Simulation summary

With SevenNet-0 (machine-learned potential), we obtain for tetragonal Cr2B (uniaxial strain ∥ [001]: -1%) an energy relative to the unstrained cell of 0.713 meV/atom and a uniaxial stress, positive in tension of -2.497 GPa.
With HISS, we obtain for AgK5O2Te (No. 123) (remark: without LO-TO splitting) a highest zone-center phonon of 540 cm-1.
With DFT-PBEsol, we obtain for CuInS2 (Fdd2) (I-4 order) an energy relative to the I-42d order of 0.000 meV/atom.
Calculations on Rb2TiClBr5 (I4mm) with vdW-DF (remark: doubtful) yield an electron effective mass of 2.39 m_e.